First-principles data

| Compound | Space group | System | Functional | Remark | Result |
|---|---|---|---|---|---|
| vacancy on the O sublattice at the 180° ferroelectric domain wall on (010) in polar orthorhombic (Pca2₁) Hf0.5Zr0.5O2 | - | with the tetragonal pattern reversed and the polar layers in register, which is locally Pbca, cations ordered in planes that alternate along c, charge 0, defect at (0.25, 0.25, 0.25) of the non-polar parent's cell, 4-fold O site, one defect per 53 Å² of wall | r²SCAN on r²SCAN+rVV10 geometries | not checked against measurements | binding energy of the defect to the domain wall, positive for attraction 0.003 eV; magnitude of ΔE between the domains on either side of the wall 0.025 eV |
| sapphire (alumina) | - | native O interstitial adjacent to a Si-on-Al substitution (O_i–Si_Al), charge -1, atom: Si with 6 O at 1.70 to 2.00 Å, part of the defect | HSE06 ΔSCF on r²SCAN geometries | such values missed their lab check; the frozen core may make Si's shifts 10 to 20% too large | Si 2p core-level shift with respect to Si_Al in the +1 charge state -0.90 eV |
| elementary step SiBrCl3* → SiCl3* + Br* over the silicon-terminated (021) facet of C49-phase TiSi2 (axis convention a < c < b) | - | - | r²SCAN+rVV10//rev-vdW-DF2 | not checked against measurements | reaction energy relative to isolated adsorbed species, without coadsorbate interactions -1.44 eV |
| gas-phase addition of NH3 to MoOCl3 to form Mo(NH2)(OH)Cl3 | - | - | ωB97X-D3(BJ) | - | Hirshfeld charge of Mo in the first reactant 0.76 e; reacting H-N bond distance in reactant 2 1.01 Å; Mayer bond index for the H-N bond that reacts in the second reactant 1.00 |
| HfO2 in the amorphous state | - | one He atom, lowest-energy site in one cell, centered 2.35 Å from the nearest atom of the pristine glass, shortest contact He–O 2.40 Å | PBE0-D3(BJ) on r²SCAN+rVV10 geometries | not checked against measurements; a learned potential made the glass | dissolution energy (referenced to the free gas, negative if favorable) 0.20 eV |
| Ru(CH2C(CH)CH2)* → Ru* + CH2C(CH)CH2* on Ru(10-15) | - | - | optB88-vdW//rev-vdW-DF2 | this method puts whole depositions too far uphill | reaction energy relative to isolated adsorbed species, without coadsorbate interactions -0.07 eV |
| amorphous SiO2 with 4.1 OH/nm² | - | band of the Si-O stretch of OH bonded to Si (mixed with the motion of the slab's own bonds; bend of OH bonded to Si; one mode per cell) at the reacting site after the step O-H* + SiHCl3 → O-SiHCl2* + HCl, 1.5 nm² surface cell | GGA-PBEsol | not checked against measurements; one small patch, and a learned potential made the glass; the product may have lower forms; less sure, as it couples to atoms that were held; rough, from few k-points | IR intensity per cell summed over both in-plane directions 32 km/mol |
| amorphous InGaZnO4 | - | O atom (bonded to 2 In and 1 Zn; 3.52 Å from the defect) at an O vacancy (charge +2; the missing O was bonded to 2 In, 1 Ga and 1 Zn; nearest metals Ga at 2.2 Å, Zn at 2.4 Å, In at 2.4 Å, In at 3.0 Å and Zn at 3.4 Å) | LAK on r²SCAN geometries | such values missed their lab check; a learned potential made the glass | ¹⁷O QCC (C_Q) 3.68 MHz |
| unsupported (110) slab of rutile SnO2 (space group P42/mnm) containing 4 cation layers | - | adsorbate-free | one-shot HSE06 on r²SCAN+rVV10 orbitals and geometries | not checked against measurements; a one-shot gap may be too wide; the k-mesh can miss a band edge | depth of the conduction band minimum below the vacuum level, averaged over both faces 6.27 eV; calculated energy gap (counting any surface states) 2.44 eV |
| Lu5Ge3 | P63/mcm | r2SCAN structure | LAK + Boltzmann transport with a constant mean free path | the same calculation in r2SCAN missed its lab check | ordinary RH at 295 K (H ∥ a, low-field limit, negative if electron-like) -6.59 ×10⁻¹⁰ m³/C; weak-field ordinary Hall constant at 295 K for a c-axis field (positive if hole-like) -21.5 ×10⁻¹⁰ m³/C; ordinary ⟨RH⟩ (295 K, B → 0, orientation average) -11.6 ×10⁻¹⁰ m³/C |
| oxygen vacancy with incorporated chlorine near the interface between amorphous Al2O3 and the amorphous InGa3Zn2O8 beneath it | - | within non-crystalline Al2O3, 0.7 Å from interface no. 1 | r²SCAN | one site in one model; shallow levels aren't counted | Fermi-level-independent charge state in the band gap of amorphous InGa3Zn2O8 1 e |
| SiH2(NHtBu)2 adsorbed on β-Si3N4(0001) with 6.0 F and 6.0 NH per nm² | - | molecular adsorbate, areal density 0.67 nm⁻² | RPBE-D3//r²SCAN+rVV10 | not checked against measurements | energy of adsorption, negative when adsorption is favorable -0.65 eV |
| unsupported 8-cation-layer Hf0.5Zr0.5O2 (112) slab cleaved from the tetragonal P42/nmc phase | - | indexing basis (a, b, c) = (3.6, 3.6, 5.2) Å, interleaved Hf and Zr planes, ε∥ = -3% (biaxial), both faces bare | HSE06 on r²SCAN+rVV10 geometries | not checked against measurements; the film left that phase as it relaxed, and what it became depends on the search; the k-mesh can miss a band edge | mean ionization potential (IP) of the top and bottom surfaces 6.86 eV; depth of the conduction band minimum below the vacuum level, averaged over both faces 2.32 eV; calculated energy gap (counting any surface states) 4.54 eV |
| H-terminated 4H-SiC(0001) (one H per surface Si atom) | - | band of the Si-H stretch of SiH bonded to three C (the lower in wavenumber of 2 such; 2 modes per cell) at the reacting site after the step Si-H* + HfCl4 → Si-HfCl3* + HCl, 1.0 nm² surface cell | r²SCAN+rVV10 | the product may have lower forms | mean length of the bonds involved in the stretch 1.522 Å; Cartesian harmonic force constant k coupling the two atoms along their bond 12.3 eV/Å² |
| CsCl-type ruthenium aluminide | - | Fe-on-Ru substitution (Fe_Ru) | RPBE | not checked against measurements | isotropic elastic dipole (positive for lattice expansion) -0.5 eV |
| activated complex in the gas-phase reaction between Al(CH3)3 and cyclic OSiH2OSiH2OSiH2OSiH2 yielding Al(OSiH2OSiH2OSiH2OSiH2CH3)(CH3)2 | - | singlet path; second reactant: a molecular model of a siloxane ring of four Si; surface modeled: silica | ωB97X-D3(BJ) | - | Al-C distance (breaking bond) 2.20 Å; breaking-bond Al-C MBO 0.45; Si-O distance (breaking bond) 1.86 Å; breaking-bond Si-O MBO 0.62; incipient Al–O bond distance 1.81 Å; Mayer bond order of the forming Al-O bond 0.67 |
| scission by HF(aq) with HCl(aq) of the Si–N bond in the Si(OH)3-NH2 cluster model of SiN_x | - | 3 additional explicit water molecules, 1 M preassociated etchant, associative pathway | DLPNO-CCSD(T)/CBS//B3LYP-D4 plus ωB97M-V/SMD solvation | this method missed its lab check; ωB97M-V's Si-N barriers are far below those from measured etch rates | maximum Gibbs energy rise from the reactants or any on- or off-path minimum to a later transition state at 25 °C 20.3 kJ/mol; log10 of the per-bond transition state theory rate in s⁻¹ at 25 °C with 1 M preformed etchant complex 9.2 |
| the gas-phase ion-pair formation e⁻ + GeH(OMe)3 → Ge(OMe)3⁺ + H⁻ + e⁻ | - | - | PBE0-D3(BJ)//ωB97X-D3(BJ) | not checked against measurements | thermodynamic threshold energy at 0 K 9.86 eV |
| amorphous gallium zinc oxide with an atomic Ga:Zn ratio of 5:1 | - | O atom (neighbours Ga at 1.79 Å (which has 4 O), Ga at 1.81 Å (5 O); 2.86 Å from the defect) at an O vacancy holding one H (charge -1; as H on metal; the missing O was bonded to 3 Ga; nearest metals Ga at 1.5 Å, Ga at 1.7 Å, Ga at 2.1 Å, Ga at 3.2 Å and Ga at 3.4 Å) | LAK on r²SCAN geometries | such values missed their lab check; a learned potential made the glass; metals trap two of the electrons, and in HSE06 such forms are almost never as stable as charge +1 | ¹⁷O QCC (C_Q) 5.44 MHz; EFG tensor asymmetry 0.65 |
| gaseous CoHCl2 | - | name: dichlorohydridocobalt | ωB97M-V without VV10//ωB97X-D3(BJ) | not checked against measurements | average static electronic dipole polarizability 8.96 Å^3 |
| polar orthorhombic (Pca21) Hf0.5Zr0.5O2 with Ti on 9.38% of the cation sites | - | stress-free, one quasi-random Zr15Hf14Ti3O64 cell, single domain, axis 1 the long one and 3 along the polarization as counted from fluorite | GGA-PBEsol | not checked against measurements | C11 274 GPa; C22 358 GPa; C33 350 GPa; C23 104 GPa; C13 63 GPa; C12 95 GPa |
| borophosphosilicate glass with three B and two P to 14 Si (modelled as Si28B6P4O75) | - | one Ne atom, at one cell's bottleneck, in a ring of 4 Si, 1 B, 2 P and 7 O atoms, centred 2.02 Å from the nearest atom of the undisturbed glass, closest contact Ne to O 2.41 Å, at the transition state | r²SCAN+rVV10 | the glass is a bond-switching model; the top is approximate, as no saddle converged | net Bader charge of the neon atom -0.03 e; maximum displacement d_max of any glass atom 0.44 Å; energy cost of deforming the glass 0.27 eV |
| amorphous indium gallium oxide with an atomic In:Ga ratio of 1:1 | - | O atom (bonded to 3 In and 1 Ga; 3.31 Å from the defect) at interstitial H (charge -1; as H on metal; nearest metals In at 1.8 Å, Ga at 2.1 Å, In at 2.3 Å, Ga at 3.3 Å and In at 3.4 Å) | LAK on r²SCAN geometries | such values missed their lab check; a learned potential made the glass; usually not the lowest form at this charge | ¹⁷O QCC (C_Q) 4.18 MHz |
| polar orthorhombic (Pca21) Hf0.5Zr0.5O2 with Nd on 18.8% of the cation sites and compensating vacancies on 4.69% of the O sites | - | stress-free, one quasi-random Hf13Zr13Nd6O61 cell, single domain, axis 1 the long one and 3 along the polarization as counted from fluorite | r²SCAN | not checked against measurements; the polar phase is strongly distorted | piezoelectric modulus d33 0.1 pm/V; piezoelectric modulus d31 0.2 pm/V; piezoelectric modulus d32 -1.7 pm/V; piezoelectric modulus d15 2.4 pm/V; piezoelectric modulus d24 8.1 pm/V; d33,f (clamped film, along c) -0.42 pm/V |
| reaction AlCpCl* → Al(Cp)* + Cl* on Al/Co-terminated CoAl(110) | - | - | r²SCAN+rVV10//rev-vdW-DF2 | the same calculation in rev-vdW-DF2 missed its lab check; the slab's lower magnetic state isn't used | intrinsic activation energy of the surface step, from the adsorbed reactant 0.91 eV |
| gas-phase abstraction Ru(EtCp)2 + OH → Ru(cyclo[C(CHCH3)CHCHCHCH])(EtCp) + H2O | - | - | ωB97X-D3(BJ) | - | ΔS‡(298 K, 1 bar) relative to separated reactants on the doublet surface -140.7 J/(mol K); ZPE correction to the doublet barrier height measured from the isolated reactants -1.8 kJ/mol |
| trigonal yttrium oxyfluoride | - | Mg at an interstitial site (Mg_i), Δμi = 0 for all elements, relative to the elemental phases | HSE | a lower state may be missing; not checked against measurements | formation energy (EF = Eg/2) 0.43 eV; q minimizing the formation energy E_f(q) at EF = Eg/2 above the VBM 2 e; E_f(q = +2, EF = E_VBM) -6.20 eV |
| germanium dangling bond back-bonded to three germanium atoms near the interface of GeO2 with Ge(001) | - | 1.5 Å into the Ge from interface 2, total charge 0, reaction: Ge• + H2 → Ge-H + H | LC-ωPBE | one path at one site in one model; the released atom ends up bonded, not free; the reactants have a lower arrangement; not checked against measurements | relative energy of the initial state (zero: separated neutral dangling bond and H2 gas molecule) 0.24 eV |
| SrHfO3 with the perovskite structure | - | P21/c phase, (111) film, biaxial strain of +2%, a ≤ b ≤ c in pseudocubic notation | PBEsol on r²SCAN+rVV10 geometries | not checked against measurements | site-averaged aa component of the Sr Born effective charge tensor 2.52 e; average Sr Born charge Z* parallel to b 2.52 e; ⟨Z*cc⟩ of Sr 2.48 e; site-averaged aa component of the Hf Born effective charge tensor 5.72 e; average Hf Born charge Z* parallel to b 5.72 e; ⟨Z*cc⟩ of Hf 5.73 e |
| diamond cubic silicon | - | Mo substitutional (Mo_Si), charge -1, spin 1/2, about D2d symmetry, nucleus: Si with 4 Si at 2.35 to 2.36 Å, 3.87 Å from the atom with the most spin, mean of 8 alike | DD-PBE0 on HSE06 geometries | the isotropic part lacks core polarization | Si-29 contact hyperfine constant -0.01 MHz; axial spin-dipolar term b of the ²⁹Si A-tensor (A∥ = a_iso + 2b) -0.82 MHz |
| reaction between adsorbed H2O and one oxygen adatom forming 2 surface-bound OH species on the (111) face of platinum | - | - | harmonic transition-state theory on rev-vdW-DF2 | this method missed its lab check on barriers | log₁₀(k1/s⁻¹), forward step, per site with θ = 1 for each adsorbed reactant, T = 200 °C 5.1; log₁₀(k1/s⁻¹), forward step, per site with θ = 1 for each adsorbed reactant, T = 300 °C 6.2; log₁₀(k1/s⁻¹), forward step, per site with θ = 1 for each adsorbed reactant, T = 400 °C 7.1 |
| aqueous cleavage of the Si-O bond of Si(OH)2-O in the ring Si(OH)2O(SiH2O)2 (a cluster model of strained SiO2) by acid hydrolysis with H3O⁺ | - | 3 added explicit waters, c(etchant) = 1 mol/L, along the associative path | PBE0-D3(BJ)/SMD//B3LYP-D4 | this method missed its lab check; in ωB97M-V/SMD it lies below a neighboring minimum, so is no barrier from that side; probably too high, as the hydronium must stay beside the bond | ΔG‡(TS1) vs. separated reactants (Si–O formation, 25 °C) 71.5 kJ/mol; ΔG of TS2 vs. separated reactants (H transfer, 25 °C) 90.5 kJ/mol; G_rel of the 3rd TS (Si–O bond scission with H transfer, T = 25 °C, zero at isolated reactants) 92.4 kJ/mol |